First-principles data

r²SCAN+rVV10 run on H-terminated Si(110), reaction H* + H* → H2(g) (recombinative desorption) at two top atoms that face each other across a trough (Si-H and Ge-H), 1.25 nm² cell (remark: not checked against measurements) finished: net reaction energy to the desorbed, separated products = 2.01 eV, energy of reaction to the adsorbed products (desorption not included) = 1.99 eV, energy cost of desorbing the gaseous product from the surface = 0.02 eV
RPBE on r²SCAN geometries run on TiAl3 (I4/mmm), vacancy-mediated migration of niobium, starting from Nb on Al's site and a vacancy of Al, whose lowest pair has Nb moved to Ti's site, rich limits set by the pure elements or spontaneous vacancies, ignoring other compounds (remark: the same calculation in r2SCAN missed its lab check; diffusion in real samples may be far faster) finished: Ea for diffusion, equilibrium cv, Ti-rich = 2.73 eV, Ea for diffusion, equilibrium cv, Al-rich = 3.25 eV
DD-r²SCAN run on anatase TiO2 (I41/amd), vanadium (V, which isn't a vacancy) on Ti's site, net spin 1 μB at charge +2 and 0 μB at charge +1 (remark: the same atoms are lower as another defect; such values missed their lab check) finished: Eem^vert (e⁻ capture, initial q = +2) = 1.63 eV
PBEsol ΔSCF on r²SCAN+rVV10 geometries run on bare β-Si3N4(0001), surface N atom (bonded to 2 Si, and to Si of the adsorbate; 0.2 Å below the adsorbate-free surface's top heavy atom) beside reacted SiHCl3 (split into Cl2HSi (on N and Si) and Cl (on Si)), coverage 0.67 per nm² (remark: its lab check passed, but had no case like this; the surface is metastable, as it has a lower form; other products may be lower) finished: binding energy Eb of the nitrogen 1s level with respect to the vacuum level of the surface without adsorbates (calibrated to one measured line) = 403.77 eV, ΔEB(N 1s) relative to the substrate line = 0.95 eV
transition-state theory on RPBE with r²SCAN+rVV10's prefactor run on single W adatom on Cu(111) with 0.25 ML Ag substituted into the top layer (remark: not checked against measurements; the added element's arrangement is assumed; the prefactor is assumed, and may be tenfold off) finished: kex per path, adatom ↔ surface atom (T = 25 °C) = 14 s⁻¹, kex per path, adatom ↔ surface atom (T = 100 °C) = 2400 s⁻¹, kex per path, adatom ↔ surface atom (T = 250 °C) = 840000 s⁻¹, kex per path, adatom ↔ surface atom (T = 400 °C) = 2.2e+07 s⁻¹
transition-state theory with Eckart tunneling on CCSD(T)//ωB97X-D3(BJ) run on HfCl4 + CH3SH → Hf(CH3S)Cl3 + HCl (gas-phase protonolysis) (remark: the same calculation in ωB97M-V missed its lab check on rates; its basis overbinds saddles with such heavy atoms, so the barrier is probably too low) finished: log₁₀ of the rate coefficient in cm³ molecule⁻¹ s⁻¹ at 100 °C in the high-pressure limit = -22.7, log₁₀ of the rate coefficient in cm³ molecule⁻¹ s⁻¹ at 200 °C in the high-pressure limit = -20.8, log₁₀ of the rate coefficient in cm³ molecule⁻¹ s⁻¹ at 300 °C in the high-pressure limit = -19.6, log₁₀ of the rate coefficient in cm³ molecule⁻¹ s⁻¹ at 400 °C in the high-pressure limit = -18.7
r²SCAN+rVV10 run on α-cristobalite SiO2(101) with a single-silanol density of 4.9 nm⁻², band of the symmetric C-H stretch of CH3 bonded to C (6 modes per cell) at the reacting site after the step O-H* + Hf(OiPr)4 → O-Hf(OiPr)3* + iPrOH, 1.6 nm² cell (remark: such values missed their lab check in r2SCAN+rVV10; the product may have lower forms) finished: harmonic frequency ω of the band's lowest-frequency mode = 3007 cm^-1, maximum harmonic wavenumber among the band's modes = 3020 cm^-1
rev-vdW-DF2 run on pristine (001) facet of monoclinic-phase HfO2, ordered monolayer of the thiol C6H5F9S (R-SH → RS* + H*, R = 1H,1H,2H,2H-perfluorohexyl, H* on a surface anion), 3.79 molecules per nm², 1 per cell finished: gauche defect count of the molecular tails = 0 per cell, average number of molecule–surface bonds = 2 per molecule, average S(molecule)–Hf(surface) bond distance = 2.75 Å
ωB97X-D3(BJ) run on gas-phase addition of HBr to RuOF4 to form Ru(OH)BrF4 (remark: spin-contaminated) finished: activation entropy at 298 K and 1 bar relative to the separated reactants on the singlet surface = -135.9 J/(mol K), vibrational zero-point component of Δ‡H on the singlet PES referenced to the separated reactants = -3.1 kJ mol⁻¹
RPBE//rev-vdW-DF2 run on the reaction Rh(acac)(CO)2(g) + 2 O3(g) → Rh(s) + 3 CO2(g) + 4 CO(g) + 7/2 H2(g), acac: acetylacetonate (remark: this method missed its lab check, putting depositions too far uphill) finished: ΔE_elec of reaction = -10.60 eV, Gibbs free energy of reaction at 200 °C and 1 bar partial pressure of each gas = -16.24 eV, Gibbs free energy of reaction at 300 °C and 1 bar partial pressure of each gas = -17.24 eV, Gibbs free energy of reaction at 400 °C and 1 bar partial pressure of each gas = -18.24 eV
harmonic transition-state theory on r²SCAN+rVV10//rev-vdW-DF2 run on the reaction Cu(hfac)(cod)* → Cu(hfac)* + cod* on Al-terminated θ-CuAl2(001) precovered with 3.8 CH3 per nm², 1.83 nm² cell, cod: 1,5-cyclooctadiene, hfac: hexafluoroacetylacetonate (remark: the same calculation in rev-vdW-DF2 missed its lab check on clean surfaces' barriers; the surface itself rearranges; a bond is so stretched that an adsorbate may be little more than its pieces; an adsorbed state may be short-lived; it may split as it lands; the saddle has no imaginary mode on a rigid slab; the search may have missed a lower arrangement of the layer; may be too fast, as any rise to the separated fragments isn't counted; further bonds break past the saddle) finished: lg(k_fwd/s⁻¹) at 200 °C = 1.8, lg(k_fwd/s⁻¹) at 300 °C = 3.8, lg(k_fwd/s⁻¹) at 400 °C = 5.2
HSE06 hybrid DFT run on hexagonal La2O3 (P-3m1), Al on La's site next to Ge on La's site, charge 0, spin 1/2, about C1 symmetry, nucleus: La with 7 O at 2.34 to 2.76 Å, 3.8 Å from the atom with the most spin, mean of 2 alike (remark: this charge is never the stable one; the isotropic part lacks core polarization) finished: ¹³⁹La A-tensor principal component (smallest in magnitude) = 25.6 MHz, intermediate-magnitude principal value of the ¹³⁹La hyperfine tensor = 25.7 MHz, largest-magnitude principal value of the ¹³⁹La hyperfine tensor = 31.9 MHz
HSE06-D3(BJ)//r²SCAN+rVV10 run on fluorine-terminated m-HfO2(-111) with a F surface density of 18.3 nm⁻², reaction Hf* + 4 F* + Zn(C2H5)2(g) → Hf vacancy + HfF3(C2H5)(g) + ZnF(C2H5)(g) at a top Hf atom (originally bonded to 6 F; already out on the surface, 6.3 Å from its lattice site), in a rebuilt form of the surface, 1.31 nm² cell (remark: r2SCAN+rVV10 missed its lab check on which materials etch; the surface has many rebuilt forms, and lower ones may exist; the surface is metastable, as it has a lower form) finished: energy change of the overall reaction per etched atom = 3.48 eV
r2SCAN meta-GGA run on amorphous In-Zn oxide (In:Zn = 1:3), O atom (bonded to 1 In and 3 Zn; 3.35 Å from the defect) at an O vacancy (charge +2; the missing O was bonded to 4 Zn; nearest metals Zn at 2.2 Å, Zn at 2.4 Å, Zn at 2.5 Å, Zn at 2.8 Å and Zn at 3.5 Å) (remark: such values missed their lab check; a learned potential made the glass) finished: electric quadrupole coupling constant C_Q of the O-17 nucleus = 1.84 MHz, quadrupolar asymmetry parameter ηQ = 0.83
r2SCAN meta-GGA run on α-GaN, zinc–beryllium complex (Zn_{Ga}–Be_{Ga}), in its lowest form at each charge (remark: the pair may not be bound; not checked against measurements) finished: lowest eigenvalue of the elastic dipole tensor in charge state -2, with the Fermi level at the VBM (positive for lattice expansion) = -8.2 eV, intermediate principal value of the elastic dipole tensor (positive = expansive) for charge state -2, Fermi level at the VBM = -7.5 eV, highest principal component of the elastic dipole tensor, P_max (charge state -2, Fermi level at the valence band maximum, positive for expansion of the host) = -2.1 eV
binary-encounter-Bethe (BEB) theory on G0W0 levels//ωB97X-D3(BJ) run on gaseous SnH(vinyl), name: hydrido(vinyl)tin (remark: this method missed its lab check) finished: peak electron-impact TICS = 10.6 Å²